{"formula": "arsenic vacancy with O added, close to the interface between Al₂O₃ and As-terminated GaAs(001)", "case": "in the GaAs, 0.7 Å away from interface 1 with Al₂O₃, top (001) face, arsenic termination", "xc": "HSE06", "remark": "one site in one model; the glass itself may hold the carrier; this method missed its lab check", "transition level above valence band of GaAs (+1/-1) [eV]": 0.56}